beta-tritin tetranitride (P6_3/m) | PBE+D3(BJ) | elastic stiffness constant C44 36.82 GPa | Poisson's ratio νH in the Hill approximation 0.376 | empirical-model Hv 4.336 GPa | aggregate compressional wave velocity VP 5.006 km/s | S-wave velocity of the polycrystalline material 2.231 km/s | ΘD (elastic) 291.8 K [lab value: Sn3N4 (γ, spinel, Fd-3m): Vickers hardness 11 GPa]